Task: estimate the r²SCAN+rVV10 result for a-InZnOx (In:Zn = 83:17) (remark: a learned potential made the glass).
Answer: density 6.691 g/cm³, Young's modulus 109 GPa, mean coordination of the cations 5.37, mean bond length 2.135 Å and formation energy -1.74 eV/atom

Task: estimate the r²SCAN+rVV10 result for a-Sn₀.₄₂In₀.₂₇Al₀.₂₅Ga₀.₀₆O₁.₇₁ (remark: a learned potential made the glass).
Answer: density 5.962 g/cm³, Young's modulus 131 GPa, mean coordination of the cations 5.44, mean bond length 2.030 Å and formation energy -2.11 eV/atom

Q: What does r²SCAN+rVV10 give for a-Al₀.₇₁Si₀.₁₈K₀.₁₁O₁.₄₈ (remark: a learned potential made the glass)?
A: The density is 2.776 g/cm³, the Young's modulus is 109 GPa, the mean coordination of the cations is 4.74, the mean bond length is 1.987 Å and the formation energy is -3.10 eV/atom.

Q: What does r2SCAN give for Fe₀.₆₅P₀.₂₂B₀.₁₃ amorphous alloy (remark: a learned potential made the glass)?
A: The density is 6.742 g/cm³, the mean coordination is 11.3, the mean bond length is 2.461 Å and the formation energy is -0.110 eV/atom.

Task: estimate the r²SCAN+rVV10 result for amorphous Si50Al36Ti14 oxide (remark: a learned potential made the glass).
Answer: density 2.706 g/cm³, Young's modulus 89.9 GPa, mean coordination of the cations 4.25, mean bond length 1.720 Å and formation energy -3.05 eV/atom

Q: What does r²SCAN+rVV10 give for a-Ta₀.₇Te₀.₃O₂.₃₅ (remark: a learned potential made the glass)?
A: The density is 6.794 g/cm³, the Young's modulus is 72.3 GPa, the mean coordination of the cations is 5.17, the mean bond length is 1.956 Å and the formation energy is -2.51 eV/atom.